Calculated properties

* amorphous In-Zn oxide (In:Zn = 1:3), Zn atom (bonded to 4 O; 3.94 Å from the defect) at an O vacancy (charge +2; the missing O was bonded to 1 In and 3 Zn; nearest metals Zn at 2.4 Å, In at 2.4 Å, Zn at 2.5 Å, Zn at 2.7 Å and Zn at 2.9 Å): HSE06 on r2SCAN geometries (remark: such values missed their lab check; a learned potential made the glass; the sign means little, as η is near 1) ⁶⁷Zn quadrupolar coupling constant C_Q -23.2 MHz
* amorphous GaZnO_x (Ga/Zn = 1/2), Zn atom (bonded to 4 O; 3.36 Å from the defect) at an O vacancy (charge +2; the missing O was bonded to 2 Ga and 1 Zn; nearest metals Zn at 2.8 Å, Ga at 2.9 Å, Ga at 3.0 Å, Zn at 3.0 Å and Ga at 3.3 Å): LAK on r2SCAN geometries (remark: such values missed their lab check; a learned potential made the glass; includes a lasting rearrangement of the glass) ⁶⁷Zn quadrupolar coupling constant C_Q 25.3 MHz
* amorphous Ga-Zn oxide (Ga:Zn = 1:5), Zn atom (bonded to 4 O; 3.28 Å from the defect) at interstitial H (charge +1; as a hydroxyl; nearest metals Zn at 2.3 Å, Zn at 2.5 Å, Zn at 2.5 Å, Zn at 2.6 Å and Zn at 2.7 Å): LAK on r2SCAN geometries (remark: such values missed their lab check; a learned potential made the glass) ⁶⁷Zn quadrupolar coupling constant C_Q 24.5 MHz
* amorphous In-Zn oxide (In:Zn = 1:2), Zn atom (neighbours O at 1.91, 1.99 and 2.11 Å; H at 1.63 Å; nearest metal Zn at 2.67 Å; 1.63 Å from the defect) at an O vacancy holding one H (charge +1; as H on metal; the missing O was bonded to 1 In and 3 Zn; nearest metals Zn at 1.9 Å, Zn at 1.9 Å, In at 2.4 Å, Zn at 2.8 Å and In at 3.0 Å): r2SCAN (remark: such values missed their lab check; a learned potential made the glass; includes a lasting rearrangement of the glass) ⁶⁷Zn quadrupolar coupling constant C_Q 21.5 MHz, asymmetry parameter of the nuclear quadrupole interaction 0.61
* amorphous phase of In-Ga-Zn-O with 1:1:4 cation stoichiometry, Zn atom (bonded to 5 O; 3.68 Å from the defect) at interstitial H (charge -1; as H on metal; nearest metals Zn at 1.6 Å, Ga at 2.2 Å, Ga at 2.6 Å, Ga at 3.0 Å and Zn at 3.1 Å): HSE06 on r2SCAN geometries (remark: such values missed their lab check; a learned potential made the glass; usually not the lowest form at this charge; includes a lasting rearrangement of the glass) ⁶⁷Zn quadrupolar coupling constant C_Q 22.3 MHz
* amorphous InZnO_x (In/Zn = 1/5), Zn atom (bonded to 4 O; 3.94 Å from the defect) at interstitial H (charge +1; as a hydroxyl; nearest metals In at 2.5 Å, Zn at 2.5 Å, Zn at 2.6 Å, Zn at 2.8 Å and Zn at 2.8 Å): HSE06 on r2SCAN geometries (remark: such values missed their lab check; a learned potential made the glass; includes a lasting rearrangement of the glass) ⁶⁷Zn quadrupolar coupling constant C_Q 34.1 MHz
* amorphous In-Ga-Zn oxide (In:Ga:Zn = 1:3:6), Zn atom (bonded to 3 O; to 4 O without the defect; 2.68 Å from the defect) at an O vacancy holding one H (charge -1; as H on metal; the missing O was bonded to 1 Ga and 3 Zn; nearest metals Zn at 1.9 Å, Zn at 2.0 Å, Ga at 2.1 Å, Zn at 2.7 Å and Ga at 2.8 Å): HSE06 on r2SCAN geometries (remark: such values missed their lab check; a learned potential made the glass; metals trap two of the electrons, and in HSE06 such forms are almost never as stable as charge +1) ⁶⁷Zn quadrupolar coupling constant C_Q 52.5 MHz
* amorphous phase of In-Ga-Zn-O with 2:1:3 cation stoichiometry, Zn atom (bonded to 4 O; 3.94 Å from the defect) at an O vacancy holding one H (charge -1; as H on metal; the missing O was bonded to 2 In and 2 Zn; nearest metals Zn at 1.7 Å, In at 1.8 Å, Zn at 2.0 Å, In at 2.4 Å and In at 3.5 Å): HSE06 on r2SCAN geometries (remark: such values missed their lab check; a learned potential made the glass; it may ionize in a larger cell; metals trap two of the electrons, and in HSE06 such forms are almost never as stable as charge +1) ⁶⁷Zn quadrupolar coupling constant C_Q -20.5 MHz
* amorphous InZnO_x (In/Zn = 1/1), Zn atom (bonded to 4 O; 3.05 Å from the defect) (the higher in coupling of 2 such) at interstitial H (charge +1; as a hydroxyl; nearest metals In at 2.6 Å, In at 2.7 Å, In at 2.8 Å, Zn at 3.0 Å and In at 3.1 Å): r2SCAN (remark: such values missed their lab check; a learned potential made the glass) ⁶⁷Zn quadrupolar coupling constant C_Q 21.0 MHz, asymmetry parameter of the nuclear quadrupole interaction 0.44
* amorphous InZnO_x (In/Zn = 2/1), Zn atom (bonded to 5 O; to 4 O without the defect; 2.28 Å from the defect) at interstitial H (charge +1; as a hydroxyl; nearest metals Zn at 2.3 Å, Zn at 2.4 Å, In at 2.7 Å, Zn at 2.9 Å and In at 2.9 Å): r2SCAN (remark: such values missed their lab check; a learned potential made the glass) ⁶⁷Zn quadrupolar coupling constant C_Q -11.8 MHz, asymmetry parameter of the nuclear quadrupole interaction 0.20
* low-density amorphous InGaZnO4 (4.75 g/cm³), Zn atom (bonded to 4 O; 2.86 Å from the defect) at an O vacancy holding two H (charge 0; as two H on metals; the missing O was bonded to 1 In and 3 Zn; nearest metals Zn at 1.8 Å, In at 1.9 Å, Zn at 2.0 Å, Zn at 3.2 Å and Zn at 3.2 Å): r2SCAN (remark: such values missed their lab check; a learned potential made the glass; includes a lasting rearrangement of the glass; the sign means little, as η is near 1) ⁶⁷Zn quadrupolar coupling constant C_Q -22.2 MHz, asymmetry parameter of the nuclear quadrupole interaction 0.93
* amorphous In-Ga-Zn oxide (In:Ga:Zn = 5:1:6), Zn atom (bonded to 4 O; 3.82 Å from the defect) at an O vacancy holding one H (charge +1; as H on metal; the missing O was bonded to 2 In and 2 Zn; nearest metals Zn at 2.0 Å, In at 2.1 Å, In at 2.1 Å, Ga at 3.7 Å and Ga at 3.7 Å): HSE06 on r2SCAN geometries (remark: such values missed their lab check; a learned potential made the glass; includes a lasting rearrangement of the glass) ⁶⁷Zn quadrupolar coupling constant C_Q 19.0 MHz
* amorphous phase of In-Ga-Zn-O with 1:3:2 cation stoichiometry, Zn atom (bonded to 4 O; 3.26 Å from the defect) at an O vacancy (charge +2; the missing O was bonded to 1 In and 2 Ga; nearest metals Ga at 2.4 Å, In at 2.5 Å, Ga at 2.5 Å, Zn at 2.9 Å and Zn at 3.3 Å): r2SCAN (remark: such values missed their lab check; a learned potential made the glass) ⁶⁷Zn quadrupolar coupling constant C_Q 19.3 MHz, asymmetry parameter of the nuclear quadrupole interaction 0.69
* amorphous phase of In-Ga-Zn-O with 4:1:1 cation stoichiometry, Zn atom (bonded to 4 O; 3.43 Å from the defect) at an O vacancy holding one H (charge +1; as H on metal; the missing O was bonded to 3 In; nearest metals In at 2.1 Å, In at 2.3 Å, In at 2.5 Å, In at 3.1 Å and In at 3.2 Å): HSE06 on r2SCAN geometries (remark: such values missed their lab check; a learned potential made the glass) ⁶⁷Zn quadrupolar coupling constant C_Q -27.5 MHz
* amorphous In-Ga-Zn oxide (In:Ga:Zn = 5:1:3), Zn atom (bonded to 4 O; 3.15 Å from the defect) at an O vacancy holding one H (charge -1; as H on metal; the missing O was bonded to 4 In; nearest metals In at 1.7 Å, In at 1.8 Å, In at 2.2 Å, In at 2.4 Å and Zn at 3.2 Å): HSE06 on r2SCAN geometries (remark: such values missed their lab check; a learned potential made the glass; it may ionize in a larger cell; metals trap two of the electrons, and in HSE06 such forms are almost never as stable as charge +1) ⁶⁷Zn quadrupolar coupling constant C_Q 16.2 MHz
* amorphous GaZnO_x (Ga/Zn = 1/1), Zn atom (bonded to 4 O; 2.59 Å from the defect) at an O vacancy holding two H (charge +2; as one H on metal and a hydroxyl; the missing O was bonded to 2 Ga and 1 Zn; nearest metals Ga at 1.8 Å, Zn at 2.2 Å, Ga at 2.9 Å, Zn at 3.1 Å and Ga at 3.2 Å): HSE06 on r2SCAN geometries (remark: such values missed their lab check; a learned potential made the glass) ⁶⁷Zn quadrupolar coupling constant C_Q -18.6 MHz
* amorphous GaZnO_x (Ga/Zn = 2/1), Zn atom (bonded to 6 O at 1.98 to 2.47 Å), quenched structure 3, no defects: LAK on r2SCAN geometries (remark: such values missed their lab check; a learned potential made the glass) ⁶⁷Zn quadrupolar coupling constant C_Q 19.9 MHz
* amorphous phase of In-Ga-Zn-O with 3:1:1 cation stoichiometry, Zn atom (bonded to 4 O; 2.89 Å from the defect) at an O vacancy (charge 0; the missing O was bonded to 3 In and 1 Zn; nearest metals In at 2.0 Å, In at 2.1 Å, Zn at 2.5 Å, In at 2.7 Å and Zn at 2.9 Å): LAK on r2SCAN geometries (remark: such values missed their lab check; a learned potential made the glass; it may ionize in a larger cell; the sign means little, as η is near 1) ⁶⁷Zn quadrupolar coupling constant C_Q 21.2 MHz
* amorphous In-Ga-Zn oxide (In:Ga:Zn = 3:2:1), Zn atom (bonded to 5 O; 3.63 Å from the defect) at interstitial H (charge -1; as a hydroxyl; nearest metals Ga at 2.5 Å, Ga at 2.6 Å, Ga at 2.6 Å, In at 2.8 Å and In at 2.8 Å): r2SCAN (remark: such values missed their lab check; a learned potential made the glass; it may ionize in a larger cell; metals trap two of the electrons, and in HSE06 such forms are almost never as stable as charge +1; includes a lasting rearrangement of the glass) ⁶⁷Zn quadrupolar coupling constant C_Q -11.6 MHz, asymmetry parameter of the nuclear quadrupole interaction 0.37